Calculated properties

Within r2SCAN, a neutral Ba vacancy in BaY2O4 (Fd-3m) (28-atom cell, from the pure elements) is found to have a formation enthalpy of 9.13 eV.